According to r²SCAN+rVV10, Ca-doped tetragonal (P42/nmc) HfO2 with Ca on 6.25% of cation sites and compensating vacancies on 3.12% of O sites (coherent with the (001) plane of the polar phase at -2% biaxial strain, in its own most stable orientation, one SQS supercell (Hf30Ca2O62)) (remark: the tetragonal cell is distorted, and is tetragonal only on average) has a mean Bader charge on Ca atoms of 1.59 e, a mean Bader charge on Hf atoms of 2.72 e and a mean Bader charge on O atoms of -1.37 e. According to r²SCAN+rVV10, the polar Pca2₁ phase of Hf0.5Zr0.5O2 with 3.12 cat.% Ca and compensating vacancies on 1.56% of O sites (coherent with the (001) plane of the polar phase at +3% biaxial strain, in its own most stable orientation, one SQS supercell (Zr16Hf15CaO63)) has a mean Bader charge on Ca atoms of 1.59 e, a mean Bader charge on Hf atoms of 2.73 e, a mean Bader charge on Zr atoms of 2.69 e and a mean Bader charge on O atoms of -1.36 e. At the r²SCAN+rVV10 level, the monoclinic P21/c phase of HfO2 with 3.12 cat.% Ca, a compensating O-vacancy site fraction of 1.56% and an uncompensated one of 1.56% (zero pressure, one Hf31CaO62 SQS) shows a mean Bader charge on Ca atoms of 1.57 e, a mean Bader charge on Hf atoms of 2.68 e and a mean Bader charge on O atoms of -1.36 e. At the r²SCAN+rVV10 level, Ca-doped tetragonal (P42/nmc) ZrO2 with Ca on 3.12% of cation sites and compensating vacancies on 1.56% of O sites (coherent with the (001) plane of the polar phase at -3% biaxial strain, in its own most stable orientation, one SQS supercell (Zr31CaO63)) shows a mean Bader charge on Ca atoms of 1.57 e, a mean Bader charge on Zr atoms of 2.69 e and a mean Bader charge on O atoms of -1.35 e. At the r²SCAN+rVV10 level, the polar Pca2₁ phase of HfO2 with 3.12 cat.% Ca and compensating vacancies on 1.56% of O sites ((001) film, in-plane biaxial strain +1%, a single quasi-random Hf31CaO63 configuration) shows a mean Bader charge on Ca atoms of 1.58 e, a mean Bader charge on Hf atoms of 2.73 e and a mean Bader charge on O atoms of -1.37 e.